Simulation summary

| Compound | Space group | System | Theory | Result |
|---|---|---|---|---|
| intermetallic HfZrRu$_{2}$Bi$_{2}$ | P$\bar{4}$m2, #115 | - | r2SCAN+SOC | formation energy from the elements -0.28 eV atom⁻¹ |
| In$_{4}$N$_{2}$PSb | P3m1, #156 | - | DFT-PBEsol | Voigt–Reuss–Hill shear modulus 22.50 GPa; modulus of elasticity (Hill average) 61.06 GPa; elastic constant C$_{11}$ 105.0 GPa; elastic constant C$_{12}$ 48.99 GPa; elastic constant C$_{13}$ 51.66 GPa; elastic constant C$_{33}$ 128.2 GPa |
| magnesium beryllium zinc sulfide MgBe$_{2}$ZnS$_{4}$ | P$\bar{4}$2m, #111 | +2% isotropic strain within the (001) plane | DFT (LDA) | volume 17.1 Å^3/atom |
| sodium palladium sulfide Na$_{2}$PdS$_{2}$ | Cmc2$_{1}$, #36 | - | r2SCAN+rVV10 | volume 19.6 Å^3/atom |